Simulation summary

LiBiF$_{4}$ (I4$_{1}$/a, no. 88), gap: HSE06, wavelength: 589, thickness: 500 / an independent-particle absorption spectrum (r²SCAN, shifted to HSE06's gap) / calculated height of the onset of absorption above the band gap: 0.26 eV / spread of the onset of absorption between polarisations: 0.09 eV / absorption coefficient at 589 nm: 0.00 per μm / limiting solar efficiency of a film 500 nm thick: 0.0 % / refractive index at 589 nm: 1.71 / birefringence at 589 nm: 0.021